First-principles data

| compound | symmetry | system | theory | remark | defect formation enthalpy ΔH_f [eV] |
|---|---|---|---|---|---|
| Sr2ScO3Cl | P4/nmm | neutral Cl vacancy, 28-atom cell, from the pure elements | PET-OMat-S (machine-learned potential) | - | 4.4 |
| AuTa4SiC2 | P-6m2, No. 187 | neutral carbon vacancy, 32-atom cell, from the pure elements | GGA-PBEsol | - | 2.4 |
| PtBaAs2O8 | C2/m, No. 12 | neutral oxygen vacancy (site 2 of 3), 36-atom cell, from the pure elements | HSE06 | - | 2.0 |
| Ti5Ru6Al | Immm | neutral H interstitial, 24-atom cell, from the pure elements | HSE06 | doubtful: it includes the strain energy of another functional's geometry | 0.0 |
| Y2SSeH2 | P-3m1, No. 164 | neutral hydrogen vacancy, 54-atom cell, from the pure elements | HSE06 | - | 1.1 |
| Cs2Li2ThSe4 | C2/m | neutral Li vacancy, 27-atom cell, from the pure elements | HSE06 | doubtful: it includes the strain energy of another functional's geometry | 3.7 |
| Ni2CeP2 | I4/mmm, No. 139 | neutral nickel antisite on the phosphorus site, 25-atom cell, from the pure elements | r²SCAN | - | 1.5 |
| In2Sc3Y3N8 | Pm, No. 6 | neutral interstitial yttrium, 32-atom cell, from the pure elements | r²SCAN+D3(BJ)-ATM | - | 8.5 |